formula  case  functional  remark  result
otherwise H-covered Si(001)-2×1  band of the antisymmetric deformation of SiH3 bonded to Ge (4 modes per cell) at the reacting site after the step Si2H6(g) → SiH3* + SiH3* (at neighbouring atoms of two dimers in one row (bare Ge and bare Ge)), 2.4 nm² cell  r2SCAN+rVV10  not checked against measurements; this method's intensities are noisy on Si and Ge, and weak ones by twofold or more; the product may have lower forms  per-cell infrared absorption intensity for light polarized normal to the surface 6.9 km/mol
amorphous SiO₂ surface with 4.1 OH groups per nm²  band of the bend of OH bonded to Si (mixed with the Si-O stretch of OH bonded to Si; the 3rd highest in wavenumber of 3 such; 2 modes per cell) at the reacting site before the step O-H* + SiH3(NiPr2) → O-SiH3* + HNiPr2, 1.5 nm² supercell  PBEsol  not checked against measurements; one small patch, and a learned potential made the glass; less sure, as it couples to atoms that were held; rough, from few k-points  infrared intensity per cell, sum of the two in-plane polarizations 820 km/mol
bare (0001) facet of β-phase Si₃N₄  band of the skeletal bend at N bonded to two C and Hf (mixed with the skeletal bend at Hf bonded to four N and Si; one mode per cell) at the reacting site after the step Hf(NEtMe)4 → Hf(NEtMe)3* + NEtMe*, 1.5 nm² supercell  PBEsol  not checked against measurements; the product may have lower forms; rough, from few k-points  infrared intensity per cell, sum of the two in-plane polarizations 15 km/mol
hydroxylated α-Al₂O₃(11̄02) surface with 4.1 terminal and 4.1 bridging OH groups per nm²  band of the bend of OH bonded to three Al (the lower in wavenumber of 2 such; 5 modes per cell), 1.2 nm² supercell  rev-vdW-DF2  not checked against measurements  per-cell infrared absorption intensity for light polarized normal to the surface 46 km/mol